RPBE//rev-vdW-DF2 gives the reaction Ru(acac)2(CO)2* + O* → Ru(CH3C(O)CHC(CH2)O)(acac)(CO)2* + OH* on Ru(0001) precovered with 5.0 O per nm² (1.59 nm² cell, acac: acetylacetonate) (remark: the clean surface's cell may differ in width) a coverage-induced shift of the transition-state energy from its clean-surface value, both relative to the gas phase of 0.92 eV.
optB88-vdW//rev-vdW-DF2 gives the reaction Rh(MeCp)(chd)* + O* → Rh(cyclo[CH2CHCHCHCHCH])(MeCp)* + OH* on Rh(211) precovered with 7.9 O per nm² (1.78 nm² cell, chd: 1,3-cyclohexadiene) (remark: the same calculation in rev-vdW-DF2 missed its lab check on clean surfaces' barriers; the layer rearranges into a higher form than its reference, and a lower one may exist; it binds differently on the clean surface; the clean surface's cell may differ in width) a coverage-induced shift of the transition-state energy from its clean-surface value, both relative to the gas phase of 2.50 eV.
r²SCAN+rVV10//rev-vdW-DF2 predicts that the dissociation of adsorbed N2H4 into 2 adsorbed NH2 on Mo(321) at an acac precoverage of 1.8 nm⁻² (1.67 nm² cell, acac: acetylacetonate) (remark: the same calculation in rev-vdW-DF2 missed its lab check on clean surfaces' barriers; the layer has a lower arrangement that the search missed; the clean surface's cell may differ in width) has a coverage-induced shift of the transition-state energy from its clean-surface value, both relative to the gas phase of 0.10 eV.
rev-vdW-DF2 predicts that the reaction Ir(cod)(Cp)* → Ir(cyclo[CCHCHCHCH])(cod)* + H* on Ir(211) precovered with 7.7 O per nm² (1.82 nm² cell, cod: 1,5-cyclooctadiene) (remark: this method missed its lab check on clean surfaces' barriers; the barrier may be too low, as DFT didn't follow the whole path; the clean surface was searched harder than the layer; it binds differently on the clean surface; the clean surface's value is doubtful) has a coverage-induced shift of the transition-state energy from its clean-surface value, both relative to the gas phase of 1.44 eV.